[PBEsol] Na2ScInCl6 (sodium scandium indium chloride) in R3: heat of formation = -1.8 eV/atom